DFT-r2SCAN predicts that TiZrPbSnO6 in Imm2, No. 44 (-1.2% biaxial strain in the (001) plane) (remark: doubtful) has a conduction-band effective mass of 1.09 m_e. rev-vdW-DF2 predicts that MgGe2O3 in P4mm, No. 99 has a conduction-band effective mass of 0.52 m_e. DFT-PBE predicts that alpha-gallium phosphate in P3121, No. 152 (-1.5% biaxial strain in the (0001) plane) (remark: doubtful: the differences between the cells may be largely numerical noise or rounding) has a conduction-band effective mass of 0.52 m_e. r²SCAN+D4 predicts that ordered In0.75Ga0.25Se in Pm, No. 6 has a conduction-band effective mass of 0.11 m_e. GLLB-SC predicts that Sn2ZnGeO4 in Cm, No. 8 (remark: doubtful) has a conduction-band effective mass of 0.61 m_e. PBEsol+U predicts that ZnGeTi2O6 in R3, No. 146 has a conduction-band effective mass of 1.76 m_e. DFT (LDA) predicts that zirconium tetrachloride (ZrCl4) in P2/c, No. 13 (-3% uniaxial strain along [100]) (remark: doubtful) has a conduction-band effective mass of 3.10 m_e. DFT-r2SCAN gives VGaC2 in Cm, No. 8 (+4.5% biaxial strain in the (001) plane, other dimensions held) a conduction-band effective mass of 1.22 m_e. DFT-PBE gives SiO2 in Pna21 (+3% biaxial strain in the (001) plane) a conduction-band effective mass of 0.56 m_e. In experiments on SiO2 (amorphous), the electron mass is 0.5 m_e (film, tunnelling effective mass, thermally grown thin oxide, Fowler-Nordheim tunnelling). DFT-PBEsol gives ordered In0.5Ga0.5AlO3 in Cm, No. 8 (+1.5% biaxial strain in the (010) plane) a conduction-band effective mass of 0.29 m_e. LAK predicts that a two-dimensional crystal of platinum diselenide (PtSe2) (-0.5% uniaxial strain in its plane, at right angles to a shortest lattice vector) (remark: doubtful) has a conduction-band effective mass of 0.32 m_e. DFT-PBE predicts that Al2LuYO6 in R3, No. 146 (on the lattice of LuBiAl2O6) has a conduction-band effective mass of 0.40 m_e.